Computed values

tetragonal ZrVPb intermetallic in I4/mmm by PET-MAD-S 1.6 (machine-learned potential) -> minimum optical phonon frequency ω$_{min}$ at the Γ point (imaginary modes negative) 44.18 cm^-1
cubic RuIrGa$_2$ intermetallic in Fm-3m by optB88-vdW -> near-Fermi-level density of states (DOS, window half-width ≈ 0.2 eV) 0.295 states/eV per atom, average v$_F$ 7.854 10⁵ m/s
orthorhombic Zn$_3$STe$_2$ in Imm2 by evGW0@PBEsol -> calculated band gap E$_g$ 2.06 eV
tetragonal Cu$_3$Ag intermetallic in I4/mmm, fixed Pd$_3$Ag cell by WC -> near-Fermi-level density of states (DOS, window half-width ≈ 0.2 eV) 0.310 states/eV per atom, average v$_F$ 10.89 10⁵ m/s
rhombohedral cesium bismuth telluride CsBiTe$_2$ in R-3m by PET-OMAD-S (machine-learned potential) (remark: without LO-TO splitting) -> highest phonon wavenumber at q = 0 (without LO–TO splitting) 122 cm^-1
monoclinic lanthanum iron aluminum carbide La$_2$Fe$_2$Al$_2$C in C2/m by HSE12s -> bulk elastic modulus 74 GPa
cubic In$_4$AsBi$_3$ in P-43m by GGA-PBEsol -> minimum optical phonon frequency ω$_{min}$ at the Γ point (imaginary modes negative) 23.21 cm^-1
rhombohedral In$_2$MgSiO$_6$ in R-3 by AFQMC -> cohesive energy E$_c$ 5.157 eV atom⁻¹
triclinic Ag$_2$CaSiSeS$_3$ in P1 by TM (remark: doubtful: it relaxed to a cell whose proportions differ from the given one's by over 8%) -> mixing energy relative to CaAg$_2$SiSe$_4$ and CaAg$_2$SiS$_4$ in the I222 structure 2.378 meV per atom
monoclinic ordered W$_{0.5}$Mo$_{0.5}$Al in Pm by GGA-PBEsol -> near-Fermi-level density of states (DOS, window half-width ≈ 0.2 eV) 0.501 states/eV per atom, isotropic shear modulus μ (Hill approximation) 86.87 GPa, VRH-averaged elastic modulus E 227.1 GPa, isotropically averaged Drude plasma energy 5.097 eV, orientationally averaged ρλ figure of merit 10.78 10⁻¹⁶ Ω m², isotropic Poisson ratio (VRH) 0.307
B3 aluminum antimonide, biaxial ε$_∥$ = -3.6%, (001) plane by HSE -> calculated direct gap E$_g$,dir 2.438 eV, strain energy 23.18 meV per atom, ⟨σ$_∥$⟩ (tension positive) -3.630 GPa; vs observed: unstrained AlSb (zincblende, F-43m): smallest direct gap 2.3 eV (0 K, at zone centre)
orthorhombic SrLaFe intermetallic in Cmcm by GGA-PBEsol -> calculated band gap E$_g$ 0.00 eV